Q: What does HSE06 ΔSCF give for an O atom (bonded to 2 Si at 1.59 to 1.72 Å with an angle of 130°; 2.3 Å from the defect's centre; 1.2 Å into the amorphous SiO2 from the interface) at interstitial H (charge -1; 0.1 Å into the Si from the interface) in a stack of SiO2 on Si(110) (remark: atoms' shifts narrowly missed their lab check; one small model of the interface)?
A: The oxygen 1s binding energy minus its average over the interior of the amorphous SiO2 lacking the defect is -2.33 eV.

Q: What does ωB97M-V//ωB97X-D3(BJ) give for gaseous SOCl2 (name: thionyl chloride)?
A: The contribution of sulfur 3p atomic orbitals to the molecular orbital holding the excess electron in the relaxed anion is 53 %, the contribution of oxygen 2p atomic orbitals to the molecular orbital holding the excess electron in the relaxed anion is 29 %, the contribution of chlorine 3p atomic orbitals to the molecular orbital holding the excess electron in the relaxed anion is 16 % and the RMS radius of the excess-electron orbital in the relaxed anion is 1.7 Å.

Q: What does transition-state theory on optB88-vdW//r2SCAN+rVV10 give for the reaction [C5HF6O2]* + MoCl5 → Cl* + [C5HF6O2]MoCl4* at a full inhibitor layer of hexafluoroacetylacetone (enol) (bound by Hhfac → C5HO2F6* + ½ H2; 2.8 per nm²) on TiN (100), bare (cell footprint 1.78 nm², gas pressure set to 10 Pa) (remark: not checked against measurements; from a constrained structure, not a true saddle; the adsorbed precursor is ionized, so this holds only at about one per cell; the final products' energy is unknown; with estimated vibrations)?
A: The log10(r_net / s⁻¹) per site at 250 °C, competing reactions neglected is -29.7, the log10(r_net / s⁻¹) per site at 400 °C, competing reactions neglected is -23.6 and the log10(r_net / s⁻¹) per site at 550 °C, competing reactions neglected is -19.7.

Q: What does rev-vdW-DF2 give for the reaction of adsorbed W(OH)Cl4 with adsorbed H to form adsorbed WCl4 and adsorbed H2O on the Si-terminated (112) surface of WSi2 in the tetragonal structure (remark: this method missed its lab check; the surface itself rearranges; a lower path, on which other bonds change too, may exist; a much lower path may exist; only an estimate, as no saddle converged; a reactant or product has no intact minimum; further bonds break past the saddle)?
A: The reaction barrier referenced to the separately adsorbed reactants is 2.86 eV.

Q: What does r2SCAN ΔSCF on r2SCAN+rVV10 geometries give for a surface Ru atom (bonded to H, 6 Al and 4 Ru, and to C and Pt of the adsorbate; 0.2 Å above the adsorbate-free surface's top heavy atom) beside reacted Pt(MeCp)Me3 (split into C8H12Pt (on Al and Ru), CH3 (on Al and Ru) and H (on Ru)) on clean RuAl(110) slab (θ = 1.00 nm⁻²) (remark: its lab check passed, but had no case like this; its calibration, in a metal, may not carry over; other products may be lower)?
A: The Fermi-referenced Ru 3d5/2 XPS binding energy calibrated to a single measured peak is 279.27 eV.

Task: estimate the r2SCAN + T-matrix and Boltzmann transport result for a substitutional hafnium impurity at the carbon site (HfC) in 4H-SiC (4H polytype, C(h) site, neutral, Hf relaxed off-site into an interstitial-vacancy-like configuration, defect concentration 1×10²⁰ cm⁻³, directionally averaged) (remark: this method missed its lab check).
Answer: k_L (T = 300 K, boundary scattering length 20 nm) 21.0 W/(m K), k_L (T = 300 K, boundary scattering length 100 nm) 38.2 W/(m K) and k_L (T = 300 K, boundary scattering length 1000 nm) 54.5 W/(m K)

Q: What does rev-vdW-DF2 give for the reaction Mo((CH3)3CN)2(N(CH3)2)2* → Mo((CH3)3CN)2(CH3NCH2)(N(CH3)2)* + H* on Mo(110) precovered with 4.6 NH per nm² (1.75 nm² cell)?
A: The transition-state C–H bond length for the bond being broken is 1.60 Å, the absolute value of the transition-state imaginary frequency, frozen slab is 918 cm⁻¹, the net adsorbate charge at the transition state from Bader analysis is -1.92 e and the E_ZPE(TS) − E_ZPE(IS) is -0.17 eV.

Task: estimate the GGA-PBEsol result for HfO2:Gd (Pca2₁, 6.25% cation-site substitution, 1.56% of O sites vacant for charge balance) ((001) epitaxial film, -2% biaxial strain, alloy modeled by one Hf30Gd2O63 SQS) (remark: not checked against measurements).
Answer: cell parameter a 5.142 Å, b lattice parameter 4.935 Å and c 5.145 Å

Task: estimate the PBE0-D3(BJ)//ωB97X-D3(BJ) result for the gas-phase reaction MoOF4 + Si(OCH3)(OSiH3)3 → MoO(OSi(OSiH3)3)F3 + CH3F (second reactant: a molecular model of a methoxy group; surface modeled: silica) (remark: not checked against measurements; the new group bends back onto the metal, which a surface may not allow).
Answer: ΔH_rxn at 298 K -12.6 kJ/mol

Q: What does rev-vdW-DF2 give for surface decomposition of CH3NH* to CH2NH* + H* on the Si termination of Mo5Si3(110) (remark: not checked against measurements)?
A: The ΔE of reaction with adsorbates at infinite separation is 0.01 eV.

Task: estimate the HSE06 on r2SCAN geometries result for an O atom (bonded to 1 In, 2 Ga and 1 Zn; 3.43 Å from the defect) at an O vacancy holding two H (charge 0; as two H on metals; the missing O was bonded to 3 Zn; nearest metals Zn at 1.6 Å, Zn at 2.1 Å, Zn at 2.3 Å, Zn at 3.1 Å and In at 3.7 Å) in non-crystalline InGaZnO4 formed by cooling at 270 kelvin per picosecond (remark: such values missed their lab check; a learned potential made the glass).
Answer: C_Q(¹⁷O) -4.32 MHz

Q: What does r2SCAN+rVV10 give for the reaction Ru(EtCp)2 → Ru(EtCp)* + EtCp* (Ru(EtCp)2 = bis(ethylcyclopentadienyl)ruthenium) on wz-CoO(0001) with 5.7 bridging OH nm⁻², as a model of the native oxide on cobalt (supercell area of 1.40 nm²) (remark: this method missed its lab check on barriers; a lower path may exist; the saddle covers only part of the step)?
A: The E_TS − E_IS, with the adsorbed state as initial state (IS) is 2.38 eV and the transition-state level, with the zero of energy at the separated reactants is 1.33 eV.